Simulation summary

Formula	Symmetry	Method	Result
Pt$_3$PdCo$_4$	C2/m, no. 12	r²SCAN	magnetisation 1.03 T; spin polarisation at Fermi level -56 %
UAc$_2$Rb$_3$S$_6$	C2/m, no. 12	r2SCAN+rVV10	magnetisation 0.093 T